First-principles data

Crystal & Symmetry & Functional & Remark & Result \\
\hline
BaSrAl$_{4}$O$_{8}$ & P1, no. 1 & AM05 & doubtful & hole effective mass (harmonic mean over directions) 8.176 m0 \\
Ba$_{2}$Mg$_{2}$Sb$_{2}$O & P6$_{3}$/mmc, no. 194 & GGA-PBEsol & - & hole effective mass (harmonic mean over directions) 0.237 m0; Voigt–Reuss–Hill shear modulus 26.83 GPa; VRH-averaged elastic modulus E 66.88 GPa; elastic stiffness c11 79.50 GPa; elastic stiffness c12 36.79 GPa \\
In2Ga2Te5S & Cm & r2SCAN+rVV10 & - & hole effective mass (harmonic mean over directions) 0.498 m0; mixing energy relative to InGaS$_{3}$ and InGaTe$_{3}$ in the Cmc21 structure 42.81 meV per atom \\
CaCdAl$_{8}$O$_{14}$ & C2, no. 5 & LDA & doubtful & hole effective mass (harmonic mean over directions) 1.489 m0 \\
KN$_{3}$ & R$\bar{3}$m, no. 166 & mBJ & doubtful & hole effective mass (harmonic mean over directions) 3.829 m0 \\
AgTlTe & P4/nmm & r²SCAN & - & hole effective mass (harmonic mean over directions) 0.446 m0; total energy with respect to the Pnma structure 9.87 meV per atom \\
KBiHf$_{2}$O$_{6}$ & P4mm, no. 99 & r²SCAN & doubtful & hole effective mass (harmonic mean over directions) 1.998 m0 \\
Na$_{2}$YBiTe$_{2}$Se$_{2}$ & P2/m, no. 10 & r2SCAN+D3(BJ)-ATM & - & hole effective mass (harmonic mean over directions) 0.576 m0; mixing energy relative to Na$_{2}$YBiSe$_{4}$ and Na$_{2}$YBiTe$_{4}$ in the P2/m structure 19.34 meV per atom \\
CdIn2SiN4 & I-42m & r²SCAN & - & hole effective mass (harmonic mean over directions) 0.967 m0 \\
SnGe3Se4 & Cm & LDA & doubtful & hole effective mass (harmonic mean over directions) 0.849 m0 \\
AlAsO$_{4}$ & Cmmm, no. 65 & TASK & - & hole effective mass (harmonic mean over directions) 1.284 m0 \\
TlHF$_{2}$ & R$\bar{3}$m, no. 166 & GGA-PBEsol & - & hole effective mass (harmonic mean over directions) 3.146 m0; Voigt–Reuss–Hill shear modulus 3.45 GPa; VRH-averaged elastic modulus E 9.87 GPa; elastic stiffness c11 28.22 GPa; elastic stiffness c12 19.61 GPa \\
NaLiTa$_{2}$S$_{4}$ & P$\bar{3}$m1, no. 164 & mBEEF & - & hole effective mass (harmonic mean over directions) 0.590 m0 \\
tetragonal BaN$_2$Ti & No. 129 & r²SCAN & doubtful & hole effective mass (harmonic mean over directions) 0.846 m0 \\
K$_{3}$RbBeSb$_{2}$ & R3m, no. 160 & GGA-PBEsol & doubtful & hole effective mass (harmonic mean over directions) 1.821 m0 \\
Rb$_{2}$PdClF$_{2}$Br & Amm2, no. 38 & r²SCAN & doubtful & hole effective mass (harmonic mean over directions) 2.071 m0 \\
Rb$_{2}$TiCl$_{2}$Br$_{4}$ & C2/m, no. 12 & mTASK & doubtful & hole effective mass (harmonic mean over directions) 2.365 m0 \\
Ca$_{2}$BiI & R$\bar{3}$m, no. 166 & vdW-DF-cx & - & hole effective mass (harmonic mean over directions) 0.376 m0 \\
Tl$_{2}$PbCl$_{6}$ & P$\bar{3}$m1, no. 164 & optB86b-vdW & doubtful: it relaxed to a cell whose proportions differ from the given one's by over 8% & hole effective mass (harmonic mean over directions) 1.591 m0 \\
CsKIn$_{2}$Cl$_{6}$ & R3, no. 146 & r2SCAN+D3(BJ)-ATM & - & hole effective mass (harmonic mean over directions) 1.177 m0; highest zone-center phonon frequency of the computed cell 264.3 cm⁻¹ \\
ordered Sn$_{0.5}$Ge$_{0.5}$Se$_{2}$ & C2/m, no. 12 & mBJ & - & hole effective mass (harmonic mean over directions) 0.472 m0 \\
NaLi3Be2TeS3 & Cm & GGA-PBEsol & - & hole effective mass (harmonic mean over directions) 0.742 m0; highest zone-center phonon frequency of the computed cell 595.5 cm⁻¹ \\
Cs3CuF6 & P-1 & r2SCAN+D3(BJ)-ATM & doubtful & hole effective mass (harmonic mean over directions) 1.817 m0 \\
KH$_{2}$I & Pmmn, no. 59 & PBEsol+D3(BJ) & - & hole effective mass (harmonic mean over directions) 1.361 m0 \\